DFT results

At the r2SCAN molecular dynamics level, one impact of a neutral 8 eV He atom on bare W(100) (incident along the normal, on a line that passes 1.27 Å from W at the top and 1.01 Å from W 1.5 Å below the top, slab at 0 K) (remark: not checked against measurements; one trajectory, not a mean) shows an outgoing angle of the reflected helium atom with respect to the surface normal of 40 degrees and a He scattering angle on reflection (0 = undeflected) of 140 degrees.